DFT results

| Formula | Symmetry | System | Method | Result |
|---|---|---|---|---|
| TaNbRu5Ir | Pmm2 | - | PW91 | density of states N(E) averaged over approximately E_F ± 0.2 eV 1.083 states/eV per atom |
| Cr2Tl | I4/mmm | (001) in-plane biaxial strain of +1.5% | LDA | density of states N(E) averaged over approximately E_F ± 0.2 eV 0.967 states/eV per atom; ⟨v_F⟩ 2.865 10⁵ m/s |
| Nb2WMo2 | I4/mmm | -4.5% [100] uniaxial strain | PBEsol | density of states N(E) averaged over approximately E_F ± 0.2 eV 0.543 states/eV per atom |
| Pt3Zn3SnSb | Pmm2 | - | PBE | density of states N(E) averaged over approximately E_F ± 0.2 eV 0.299 states/eV per atom |
| Cd2Sn | P63/mmc | at p = 6 GPa | r2SCAN | density of states N(E) averaged over approximately E_F ± 0.2 eV 0.410 states/eV per atom |
| TaNbCo6 | P4/mmm | (100) in-plane biaxial strain of +2.4% | LDA | density of states N(E) averaged over approximately E_F ± 0.2 eV 1.086 states/eV per atom; E_strain 16.74 meV atom⁻¹; average in-plane stress (tensile positive) 8.904 GPa |
| Ba2TiRuO6 | Pmm2 | - | LDA | density of states N(E) averaged over approximately E_F ± 0.2 eV 0.384 states/eV per atom; highest spin magnetic moment among all atomic sites 0.003 Bohr magnetons |
| half-Heusler LuPtBi | - | - | LDA+U | density of states N(E) averaged over approximately E_F ± 0.2 eV 0.060 states/eV per atom |
| SrTl | Pm-3m | - | PBEsol+D3(BJ) | density of states N(E) averaged over approximately E_F ± 0.2 eV 0.536 states/eV per atom; ⟨v_F⟩ 7.914 10⁵ m/s |
| MgNb3 | Pm-3n | (001) in-plane biaxial strain of +2% | PBE | density of states N(E) averaged over approximately E_F ± 0.2 eV 1.269 states/eV per atom |
| Fe2BSb | P21 | +2.25% biaxial strain in (001), no Poisson relaxation | r2SCAN | density of states N(E) averaged over approximately E_F ± 0.2 eV 0.474 states/eV per atom; spin polarization near E_F -42.03 %; highest spin magnetic moment among all atomic sites 2.693 Bohr magnetons |
| ZrTi2PtSi4 | Pm | +3% [010] uniaxial strain | PBE | density of states N(E) averaged over approximately E_F ± 0.2 eV 0.455 states/eV per atom; E_strain 4.755 meV atom⁻¹; axial stress under uniaxial loading (tensile positive) 3.417 GPa |